Computed values

[r²SCAN+rVV10 with HSE06 band edges] MgAl2S4 on PtTe2 (remark: this method failed a lab check: barrier for holes): valence band offset Ev(PtTe2) − Ev(MgAl2S4) = 1.44 eV
[r²SCAN+rVV10] tetragonal Sm2O2Te(101) covered by hexagonal BaAgP(0001), fit 2: ideal work of separation = 0.983 J/m², shortest nearest-neighbour distance across the interface = 2.52 Å, interface dipole potential = -0.809 eV